Relaxed structures from a DFT study of a Si vacancy near the interface of SiO2 on 4H-SiC(1-100)

They can include metastable forms and reference structures, such as a clean host or a free molecule. Learned potentials proposed many of the starting structures, and made any amorphous part.

A periodic cell (C80H4O69Si111, charge -1, net moment 1 μB), relaxed in r2SCAN:
264
Lattice="12.3112 0 0 0 10.0772 0 -0.1149 0.7693 25.09" pbc="T T T"
Si 7.631 5.172 0.185
Si 4.538 5.282 0.171
C 7.77 7.077 0.201
C 1.498 7.186 0.235
C 4.613 7.195 0.153
H 3.043 10.033 0.17
Si 10.758 5.146 0.346
Si 1.488 5.296 0.31
C 10.751 7.038 0.37
C 6.083 4.579 1.049
Si 6.105 2.695 1.135
Si 3.036 2.785 1.117
C 9.161 4.543 1.122
Si 3.064 7.765 1.127
Si 6.171 7.776 1.052
Si 9.193 2.699 1.222
Si 12.304 2.653 1.156
C -0.002 4.539 1.169
C 3.043 4.679 1.178
Si 9.222 7.761 1.195
Si 12.29 7.763 1.182
C 3.051 9.633 1.194
C 12.243 9.641 1.189
C 6.175 9.659 1.156
C 9.2 9.656 1.175
Si 1.508 0.197 2.04
Si 4.6 0.206 2.021
C 1.537 2.09 2.026
C 4.559 2.104 1.999
Si 7.672 0.192 2.087
Si 10.731 0.188 2.094
C 7.641 2.088 2.062
C 10.751 2.083 2.066
C 6.155 7.118 2.846
Si 6.117 5.218 2.873
Si 9.188 5.213 2.912
Si 12.291 5.202 2.946
Si 3.053 5.251 2.944
C 3.062 7.139 2.908
C 9.215 7.11 2.941
C 12.295 7.103 2.937
Si 1.521 2.707 3.815
Si 4.578 2.71 3.797
Si 7.658 2.706 3.826
Si 10.749 2.704 3.832
C 1.52 4.596 3.835
C 4.592 4.601 3.8
C 7.651 4.594 3.794
C 10.735 4.591 3.809
Si 1.524 7.748 3.819
Si 7.67 7.736 3.806
Si 10.756 7.732 3.831
Si 4.609 7.753 3.778
C 1.508 9.636 3.817
C 4.602 9.642 3.8
C 7.675 9.624 3.84
C 10.743 9.622 3.847
Si 3.055 0.184 4.702
Si 6.131 0.186 4.709
Si 9.21 0.181 4.732
Si 12.287 0.185 4.722
C -0.022 2.082 4.704
C 3.051 2.081 4.697
C 6.118 2.08 4.686
C 9.206 2.078 4.71
Si 1.512 5.225 5.615
Si 4.593 5.225 5.582
Si 7.663 5.223 5.583
Si 10.742 5.223 5.593
C 1.524 7.12 5.593
C 4.6 7.122 5.559
C 7.67 7.116 5.575
C 10.754 7.114 5.596
Si 3.047 2.704 6.476
Si 6.129 2.7 6.462
Si 9.212 2.702 6.491
Si 12.279 2.705 6.485
C 3.057 4.595 6.492
C 6.124 4.588 6.458
C 9.208 4.591 6.472
C 12.274 4.593 6.49
Si -0.018 7.741 6.485
Si 3.066 7.74 6.484
Si 6.134 7.743 6.462
Si 9.211 7.739 6.478
C -0.026 9.63 6.492
C 3.052 9.63 6.479
C 6.135 9.63 6.476
C 9.217 9.627 6.496
C 4.593 2.076 7.329
C 7.668 2.071 7.348
C 1.5 2.078 7.358
C 10.752 2.083 7.389
Si 1.509 10.26 7.382
Si 4.595 10.256 7.363
Si 7.677 10.258 7.377
Si 10.751 10.266 7.398
Si 6.128 5.219 8.234
C -0.017 7.117 8.25
C 6.141 7.112 8.216
C 9.215 7.114 8.242
Si 3.058 5.222 8.288
Si 9.211 5.218 8.262
Si 12.262 5.223 8.281
C 3.07 7.117 8.269
Si 1.487 2.696 9.136
Si 4.6 2.702 9.091
Si 7.669 2.691 9.126
C 1.49 4.588 9.15
C 7.66 4.569 9.083
Si 7.682 7.748 9.126
Si 10.741 7.756 9.137
C 4.602 9.613 9.127
C 7.685 9.627 9.146
Si 10.748 2.702 9.191
C 4.612 4.593 9.168
C 10.727 4.588 9.199
Si 1.518 7.739 9.156
Si 4.635 7.727 9.154
C 1.502 9.627 9.159
C 10.755 9.638 9.172
C 3.055 2.045 9.917
C 6.114 2.064 9.968
C 9.197 2.071 10.028
Si 3.063 10.222 10.018
Si 6.137 10.255 10.014
C -0.014 2.093 10.111
Si 9.216 10.242 10.084
Si -0.029 10.264 10.1
Si 7.636 5.211 10.834
C 7.511 7.046 10.809
C 10.903 7.08 10.825
Si 1.481 5.239 10.925
C 1.533 7.129 10.934
C 4.684 7.118 10.942
Si 4.657 5.226 10.991
Si 10.713 5.258 11.014
Si 3.038 2.697 11.619
Si 6.069 2.673 11.73
C 3.035 4.587 11.745
Si 9.209 2.686 11.814
C 9.117 4.586 11.789
Si 3.124 7.697 11.782
Si -0.037 7.773 11.823
C 3.075 9.568 11.801
C 6.147 9.681 11.777
Si -0.016 2.754 11.937
C 6.2 4.539 11.862
C -0.046 4.644 11.929
Si 6.23 7.812 11.887
C -0.026 9.628 11.9
C 9.218 9.86 11.899
C 4.514 2.083 12.598
C 1.614 2.044 12.653
C 7.599 2.136 12.658
C 10.744 2.101 12.73
Si 1.565 10.216 12.697
Si 4.598 10.267 12.663
Si 7.638 10.335 12.739
Si 10.754 10.282 12.84
O 8.697 4.975 13.146
O 3.279 6.924 13.239
O 12.246 7.104 13.316
Si 7.158 4.486 13.527
Si 2.982 5.332 13.454
O 6.437 7.502 13.486
Si 0.067 5.508 13.614
O 9.104 7.733 13.717
H 10.684 2.501 13.752
O 7.3 2.873 13.898
O 2.123 2.515 13.956
Si 3.767 2.771 14.127
H 4.611 9.81 14.067
O 1.553 5.241 14.194
O 1.717 9.708 14.229
O 3.997 4.4 14.33
O 7.503 9.787 14.256
Si 7.745 8.136 14.37
O 10.879 9.935 14.433
O 11.378 5.073 14.806
O 6.638 5.136 14.877
O 4.199 2.08 15.498
Si 1.736 8.999 15.676
O 2.773 7.744 15.76
Si 11.165 9.419 15.935
O 7.551 7.879 16.001
O 0.216 8.52 15.992
Si 11.319 4.683 16.369
Si 6.106 5.18 16.391
O 11.016 3.091 16.47
O 5.052 6.411 16.473
O 9.923 8.707 16.649
Si 3.979 7.54 16.837
O 2.262 10.108 16.756
O 11.518 0.595 16.895
Si 4.193 2.854 16.919
O 5.481 3.799 16.972
O 2.946 3.874 17.086
O 0.435 4.937 17.142
O 10.114 5.457 17.101
O 4.608 9.042 17.105
O 7.407 5.28 17.299
Si 8.459 8.376 17.254
Si 11.695 2.04 17.495
O 0.936 2.433 17.733
Si 3.571 10.168 17.721
Si 1.526 3.94 17.831
O 4.154 1.591 17.944
Si 8.791 5.563 18.027
O 7.753 9.669 18.007
O 3.251 7.119 18.234
O 8.665 7.166 18.372
O 11.032 2.196 18.959
O 8.897 4.397 19.18
O 3.173 9.618 19.2
O 1.81 4.352 19.37
Si 8.02 10.235 19.523
Si 3.34 8.041 19.563
O 9.599 9.838 19.638
O 7.89 1.817 19.809
O 4.827 7.815 20.15
Si 8.566 3.274 20.332
O 11.711 8.191 20.343
O 2.103 7.625 20.494
O 7.029 9.348 20.518
Si 11.283 2.192 20.555
Si 10.686 9.405 20.744
Si 1.212 4.362 20.867
O 0.207 3.108 21.042
O 11.549 0.671 21.061
O 9.907 2.817 21.132
O 0.393 5.759 21.057
Si 0.619 7.366 21.068
Si 6.12 8.09 21.073
O 6.94 6.693 21.235
O 7.775 4.192 21.452
O 2.451 4.167 21.932
O 9.694 8.988 21.945
Si 7.801 5.664 22.16
O 9.246 6.436 22.348
O 5.497 8.335 22.542
O 0.614 7.909 22.579
Si 9.385 7.903 23.064
O 2.94 8.969 23.113
Si 2.751 4.517 23.483
Si 1.41 8.797 23.646
Si 4.477 8.931 23.616
O 4.103 5.426 23.748
O 7.31 5.486 23.71
O 0.778 10.314 23.685
O 4.968 10.498 23.735
O 7.65 0.903 23.855
O 10.5 0.874 23.887
O 1.464 5.428 23.898
O 8.008 8.252 23.9
H 10.702 5.499 24.026
O 10.661 8.133 24.045
Si 11.989 1.042 24.563
Si 6.175 1.12 24.552
Si 9.075 1.208 24.598
O 2.865 3.267 24.557
O 5.964 2.73 24.742
O -0.087 2.661 24.763
O 9.084 2.831 24.809

A periodic cell (C80H4O69Si111, charge -1, net moment 1 μB), relaxed in r2SCAN:
264
Lattice="12.3112 0 0 0 10.0772 0 -0.1149 0.7693 25.09" pbc="T T T"
C 4.603 7.207 0.145
Si 7.62 5.175 0.185
Si 4.522 5.292 0.178
C 7.756 7.081 0.2
C 1.482 7.2 0.239
H 3.028 10.05 0.173
Si 1.471 5.31 0.322
Si 10.743 5.161 0.358
C 10.735 7.053 0.367
Si 6.091 2.708 1.142
Si 3.02 2.799 1.136
C 6.07 4.592 1.052
C 9.148 4.559 1.134
Si 3.05 7.782 1.129
Si 6.159 7.787 1.056
Si 9.181 2.714 1.234
Si 12.288 2.669 1.169
C 12.292 4.556 1.184
C 3.027 4.694 1.189
Si 9.208 7.775 1.2
Si 12.271 7.779 1.189
C 3.037 9.65 1.196
C 6.163 9.672 1.16
C 9.189 9.671 1.181
C 12.229 9.657 1.195
Si 1.494 0.213 2.049
Si 4.587 0.221 2.025
C 1.52 2.107 2.039
C 4.546 2.12 2.007
Si 7.661 0.208 2.095
Si 10.719 0.205 2.105
C 7.629 2.105 2.071
C 10.738 2.101 2.081
Si 6.104 5.237 2.883
Si 9.172 5.234 2.928
C 6.142 7.137 2.854
C 3.04 7.159 2.916
Si 12.27 5.223 2.964
Si 3.035 5.271 2.956
C 9.201 7.13 2.951
C 12.269 7.124 2.952
Si 1.503 2.728 3.83
Si 4.564 2.73 3.805
Si 7.645 2.728 3.838
Si 10.733 2.728 3.85
C 4.575 4.621 3.806
C 7.637 4.616 3.808
C 10.716 4.617 3.833
Si 1.498 7.768 3.835
Si 4.591 7.773 3.784
Si 7.659 7.758 3.822
C 7.664 9.647 3.847
C 1.492 9.656 3.824
C 4.587 9.661 3.801
C 1.499 4.619 3.851
Si 10.731 7.755 3.862
C 10.73 9.644 3.859
Si 3.041 0.204 4.705
Si 6.116 0.209 4.71
Si 9.199 0.206 4.744
Si 12.274 0.208 4.734
C 3.035 2.1 4.702
C 6.104 2.101 4.689
C 9.193 2.108 4.728
C 12.272 2.107 4.724
Si 1.488 5.249 5.634
Si 4.576 5.25 5.59
Si 7.646 5.252 5.603
Si 10.717 5.255 5.627
C 1.486 7.144 5.617
C 4.58 7.146 5.561
C 7.659 7.143 5.594
C 10.717 7.145 5.646
Si 3.034 2.723 6.481
Si 6.113 2.73 6.463
Si 9.194 2.749 6.511
Si 12.263 2.737 6.506
C 3.038 4.614 6.495
C 6.103 4.612 6.462
C 9.187 4.638 6.513
C 12.25 4.625 6.521
Si 3.042 7.76 6.485
Si 6.121 7.766 6.469
Si 12.257 7.768 6.535
C 3.039 9.649 6.478
C 6.127 9.655 6.472
C 9.211 9.662 6.506
C 12.274 9.658 6.505
Si 9.169 7.774 6.552
C 4.579 2.089 7.325
C 7.651 2.119 7.346
Si 7.671 0.237 7.357
Si 10.745 0.227 7.405
C 1.488 2.101 7.368
C 10.736 2.131 7.418
Si 1.504 10.282 7.385
Si 4.588 10.272 7.356
Si 6.113 5.239 8.244
C 6.115 7.123 8.204
Si 3.041 5.236 8.29
Si 9.162 5.27 8.324
Si 12.232 5.255 8.321
C 3.038 7.13 8.258
C 12.237 7.147 8.332
C 9.136 7.166 8.37
Si 1.484 2.716 9.145
Si 4.586 2.709 9.084
Si 7.646 2.72 9.14
C 7.625 4.591 9.118
Si 4.618 7.722 9.127
C 4.606 9.614 9.112
C 7.699 9.731 9.098
Si 10.735 2.758 9.225
C 1.474 4.605 9.16
C 4.592 4.587 9.157
Si 1.509 7.757 9.169
Si 10.685 7.8 9.241
Si 7.539 7.87 9.231
C 1.508 9.645 9.162
C 10.77 9.679 9.17
C 10.695 4.663 9.268
C 3.048 2.045 9.921
C 6.091 2.069 9.959
Si 3.083 10.222 10.01
Si 6.147 10.271 9.989
Si 9.235 10.288 10.043
C -0.02 2.13 10.125
C 9.19 2.097 10.055
Si -0.01 10.3 10.093
Si 1.48 5.246 10.931
Si 7.524 5.268 10.897
C 1.557 7.133 10.943
C 4.738 7.066 10.873
Si 4.651 5.188 10.98
Si 10.64 5.358 11.099
C 10.635 7.309 11.097
Si 6.513 7.645 11.421
Si 3.05 2.678 11.627
Si 6.053 2.606 11.732
C 3.026 4.565 11.745
C 6.217 9.617 11.719
Si 9.198 2.731 11.817
C 9.061 4.619 11.833
Si 3.21 7.673 11.765
Si 0.013 7.804 11.833
C 3.125 9.543 11.786
C 9.345 9.603 11.822
Si -0.014 2.79 11.944
C 6.135 4.439 11.892
C 12.243 4.701 11.944
C 0.034 9.66 11.892
C 9.581 8.088 11.955
C 4.512 2.009 12.615
C 7.622 2.074 12.631
Si 4.676 10.184 12.636
Si 7.704 10.266 12.616
C 1.616 2.051 12.664
C 10.738 2.122 12.731
Si 1.629 10.225 12.681
Si 10.824 10.33 12.8
O 6.845 7.34 13.091
O 8.634 4.947 13.214
O 3.357 6.892 13.222
O 0.001 7.149 13.338
O 9.393 7.637 13.272
Si 3.02 5.308 13.446
Si 7.093 4.398 13.514
Si 0.115 5.546 13.622
H 10.672 2.504 13.759
O 7.309 2.784 13.897
O 2.126 2.5 13.975
H 4.716 9.705 14.038
Si 3.776 2.723 14.138
Si 7.963 7.989 14.09
O 7.75 9.61 14.113
O 1.592 5.256 14.201
O 1.801 9.721 14.217
O 3.997 4.353 14.339
O 10.909 9.867 14.381
O 6.519 5.089 14.823
O 11.417 5.136 14.821
O 4.218 2.051 15.521
Si 1.853 8.991 15.647
O 2.904 7.745 15.723
O 7.928 7.664 15.701
Si 11.288 9.402 15.887
O 0.333 8.504 15.953
O 11.122 3.077 16.417
Si 11.415 4.672 16.364
Si 6.142 5.118 16.375
O 5.171 6.41 16.562
O 10.08 8.643 16.615
O 11.614 0.591 16.825
O 2.353 10.084 16.752
Si 4.239 2.813 16.946
Si 4.049 7.516 16.859
O 5.527 3.76 17.008
O 3.012 3.848 17.143
O 0.528 4.921 17.13
O 7.542 5.156 17.126
Si 8.586 8.277 17.104
O 10.229 5.409 17.154
O 4.686 9.008 17.166
Si 11.761 2.023 17.467
O 0.99 2.416 17.77
O 7.824 9.559 17.84
Si 3.632 10.134 17.754
Si 1.584 3.922 17.865
O 4.221 1.553 17.976
Si 8.842 5.48 17.971
O 3.232 7.096 18.205
O 8.664 7.093 18.25
O 11.038 2.15 18.904
O 8.874 4.338 19.142
O 3.188 9.576 19.216
O 1.823 4.35 19.404
Si 8.019 10.143 19.389
Si 3.314 7.988 19.556
O 9.589 9.747 19.569
O 7.891 1.737 19.708
O 4.791 7.715 20.147
Si 8.541 3.206 20.286
O 11.673 8.128 20.346
O 6.997 9.263 20.361
Si 11.271 2.143 20.507
O 2.062 7.577 20.465
Si 10.653 9.353 20.716
Si 1.191 4.33 20.889
O 0.183 3.068 21.007
Si 6.099 8.045 21.032
O 11.526 10.696 21.007
O 9.882 2.744 21.076
O 0.366 5.721 21.09
Si 0.592 7.329 21.079
O 6.92 6.654 21.235
O 7.778 4.152 21.42
O 9.651 8.976 21.921
O 2.417 4.131 21.963
Si 7.797 5.625 22.151
O 9.23 6.425 22.335
O 5.491 8.38 22.491
O 0.61 7.913 22.573
Si 9.358 7.894 23.057
O 2.93 8.974 23.107
Si 2.729 4.515 23.505
Si 1.399 8.806 23.646
Si 4.474 8.941 23.599
O 7.315 5.461 23.708
O 0.761 10.321 23.684
O 4.962 10.508 23.735
O 4.081 5.428 23.756
O 7.641 0.915 23.861
O 10.489 0.886 23.887
O 1.446 5.436 23.912
O 7.983 8.246 23.892
H 10.686 5.509 24.038
O 10.634 8.137 24.035
Si 6.165 1.132 24.559
Si 11.976 1.054 24.57
Si 9.066 1.222 24.605
O 2.846 3.271 24.578
O 5.952 2.742 24.749
O -0.101 2.675 24.773
O 9.077 2.845 24.818

A periodic cell (C80H4O69Si111, charge -1, net moment 1 μB), relaxed in r2SCAN:
264
Lattice="12.3112 0 0 0 10.0772 0 -0.1149 0.7693 25.09" pbc="T T T"
Si 7.635 5.159 0.192
Si 4.539 5.27 0.177
C 7.772 7.064 0.214
C 1.5 7.177 0.249
C 4.619 7.185 0.163
H 3.047 10.022 0.182
Si 1.488 5.286 0.322
Si 10.758 5.137 0.359
C 10.752 7.029 0.382
Si 6.108 2.685 1.146
Si 3.037 2.775 1.124
C 9.162 4.534 1.134
C 6.086 4.569 1.054
Si 3.069 7.755 1.144
Si 6.177 7.765 1.071
Si 12.303 2.643 1.168
Si 9.194 2.689 1.236
C -0.002 4.529 1.179
C 3.046 4.669 1.185
Si 9.224 7.75 1.215
Si 12.29 7.753 1.199
C 3.055 9.623 1.206
C 6.179 9.648 1.169
C 9.202 9.645 1.189
C 12.243 9.631 1.201
Si 4.604 0.197 2.034
C 1.54 2.079 2.031
C 4.561 2.096 2.008
Si 1.509 0.186 2.052
Si 7.675 0.182 2.106
Si 10.732 0.178 2.111
C 7.642 2.079 2.077
C 10.751 2.073 2.078
Si 6.123 5.211 2.887
Si 9.19 5.204 2.929
C 3.07 7.13 2.928
C 6.167 7.11 2.869
Si 3.058 5.242 2.955
Si 12.292 5.192 2.959
C 9.218 7.1 2.962
C 12.294 7.094 2.955
Si 1.522 2.697 3.821
Si 4.581 2.704 3.808
Si 7.661 2.7 3.842
Si 10.749 2.693 3.846
C 1.524 4.586 3.84
C 4.598 4.594 3.812
C 7.653 4.589 3.811
C 10.736 4.582 3.822
Si 1.525 7.737 3.838
Si 4.621 7.746 3.801
Si 7.683 7.728 3.845
C 1.51 9.626 3.827
C 4.607 9.635 3.811
Si 10.755 7.722 3.862
C 7.677 9.616 3.858
C 10.742 9.611 3.864
Si 3.056 0.177 4.707
Si 6.133 0.181 4.724
Si 12.287 0.17 4.737
C -0.02 2.066 4.706
C 3.054 2.073 4.701
C 6.12 2.077 4.702
C 9.205 2.07 4.725
Si 9.211 0.169 4.756
Si 1.515 5.215 5.62
Si 4.603 5.223 5.598
Si 7.671 5.222 5.606
Si 10.744 5.215 5.611
C 1.525 7.11 5.612
C 4.623 7.12 5.587
C 7.696 7.112 5.629
C 10.756 7.104 5.631
Si 3.047 2.699 6.478
Si 6.132 2.705 6.478
Si 9.217 2.701 6.506
Si 12.277 2.687 6.484
C -0.03 4.573 6.482
C 3.063 4.588 6.494
C 6.131 4.592 6.484
C 9.207 4.593 6.489
Si -0.022 7.723 6.528
Si 3.073 7.734 6.488
Si 6.161 7.742 6.509
C -0.026 9.611 6.505
C 3.054 9.624 6.48
C 6.138 9.631 6.492
C 9.212 9.617 6.519
Si 9.244 7.731 6.573
C 4.592 2.077 7.335
C 1.502 2.066 7.353
C 7.668 2.087 7.373
C 10.752 2.053 7.377
Si 1.508 10.248 7.381
Si 10.747 10.239 7.415
Si 4.591 10.259 7.363
Si 7.677 10.266 7.389
Si 3.06 5.221 8.285
Si 6.14 5.23 8.265
Si 9.229 5.231 8.285
Si 12.26 5.197 8.271
C 0.002 7.078 8.283
C 3.09 7.114 8.263
C 6.185 7.122 8.291
C 9.284 7.119 8.386
Si 1.483 2.69 9.123
Si 4.589 2.712 9.091
C 10.727 4.519 9.142
C 1.496 4.572 9.135
C 7.67 4.618 9.138
Si 1.529 7.723 9.147
Si 4.636 7.737 9.147
C 4.591 9.621 9.126
Si 7.669 2.718 9.154
Si 10.747 2.67 9.17
C 4.612 4.599 9.179
Si 7.732 7.77 9.216
C 1.5 9.617 9.153
C 7.666 9.643 9.152
C 10.743 9.635 9.181
Si 10.923 7.71 9.427
C 3.048 2.05 9.917
C 9.19 2.05 10.044
C 6.102 2.085 9.974
Si 3.047 10.23 10.009
Si 6.116 10.279 10.002
C -0.015 2.082 10.084
Si 9.205 10.233 10.054
Si -0.041 10.267 10.077
Si 1.462 5.221 10.9
Si 7.686 5.301 10.898
Si 10.71 5.276 10.907
C 1.535 7.102 10.915
C 4.653 7.128 10.926
Si 4.638 5.236 10.995
C 7.74 7.271 11.073
Si 12.183 7.822 11.485
Si 3.008 2.714 11.613
Si 6.049 2.711 11.724
C 3.016 4.601 11.747
Si 9.197 2.695 11.796
C 9.128 4.564 11.784
Si 3.088 7.714 11.767
C 9.12 9.542 11.845
C 3.047 9.585 11.794
C 6.087 9.712 11.772
Si -0.051 2.721 11.897
C 6.209 4.59 11.867
C 12.242 4.593 11.864
Si 6.118 7.845 11.853
C -0.034 9.649 11.879
C 8.755 8.045 11.988
C 1.582 2.049 12.641
C 4.485 2.135 12.61
C 7.582 2.139 12.636
C 10.693 2.018 12.694
Si 1.532 10.223 12.688
Si 4.548 10.316 12.662
Si 7.592 10.361 12.673
Si 10.715 10.202 12.766
O 11.832 7.075 12.94
O 8.714 4.969 13.167
O 3.305 6.969 13.228
O 8.803 7.655 13.338
Si 2.91 5.399 13.431
Si 7.167 4.471 13.518
Si 12.243 5.57 13.452
O 6.25 7.554 13.498
H 10.639 2.384 13.729
O 2.053 2.58 13.942
O 7.31 2.86 13.896
Si 3.693 2.834 14.124
O 1.431 5.479 14.071
H 4.584 9.86 14.067
O 1.711 9.723 14.227
O 7.526 9.778 14.205
Si 7.551 8.149 14.31
O 3.869 4.464 14.371
O 10.779 9.775 14.356
O 11.331 5.167 14.743
O 6.604 5.146 14.844
O 4.14 2.117 15.482
O 2.793 7.744 15.746
Si 1.752 8.997 15.659
O 7.673 7.824 15.893
O 0.227 8.502 15.948
Si 11.183 9.406 15.875
Si 11.335 4.724 16.293
O 11.034 3.129 16.397
Si 6.102 5.167 16.369
O 5.089 6.43 16.488
O 9.968 8.691 16.641
O 11.536 0.64 16.742
Si 3.985 7.539 16.835
O 2.259 10.091 16.762
Si 4.178 2.862 16.913
O 5.482 3.79 16.953
O 2.961 3.908 17.113
O 0.452 4.966 17.07
O 10.134 5.467 17.074
O 4.617 9.043 17.1
O 7.434 5.254 17.233
Si 8.502 8.355 17.223
Si 11.701 2.061 17.415
O 0.935 2.464 17.683
Si 3.572 10.163 17.721
Si 1.517 3.974 17.809
O 4.151 1.59 17.927
Si 8.803 5.534 17.987
O 7.761 9.636 17.952
O 3.243 7.119 18.222
O 8.655 7.141 18.326
O 11.033 2.148 18.883
O 8.889 4.37 19.136
O 3.183 9.609 19.2
O 1.77 4.386 19.352
Si 8.006 10.205 19.487
Si 3.325 8.028 19.562
O 9.578 9.791 19.617
O 7.88 1.79 19.768
O 4.806 7.779 20.155
Si 8.558 3.254 20.298
O 11.686 8.162 20.351
Si 11.283 2.166 20.487
O 2.075 7.614 20.474
O 7.004 9.319 20.466
Si 10.666 9.382 20.738
Si 1.194 4.355 20.86
O 11.539 0.65 21.011
O 0.2 3.086 20.981
O 9.909 2.79 21.066
O 0.373 5.746 21.077
Si 0.603 7.353 21.08
Si 6.105 8.069 21.068
O 6.932 6.677 21.233
O 7.792 4.186 21.426
O 2.427 4.155 21.932
O 9.68 8.993 21.951
Si 7.807 5.653 22.157
O 9.244 6.44 22.337
O 5.495 8.339 22.535
O 0.616 7.908 22.583
Si 9.38 7.9 23.074
O 2.942 8.956 23.123
Si 2.742 4.509 23.486
Si 4.481 8.922 23.628
O 4.096 5.418 23.748
O 7.325 5.47 23.709
Si 1.412 8.789 23.661
O 0.777 10.304 23.693
O 4.972 10.488 23.747
O 7.653 0.891 23.866
O 10.5 0.864 23.897
O 1.46 5.424 23.905
O 8.003 8.239 23.909
H 10.696 5.495 24.036
O 10.656 8.125 24.053
Si 11.988 1.032 24.577
Si 6.179 1.109 24.568
Si 9.076 1.197 24.614
O 2.862 3.26 24.559
O -0.089 2.651 24.772
O 5.968 2.719 24.753
O 9.084 2.82 24.821
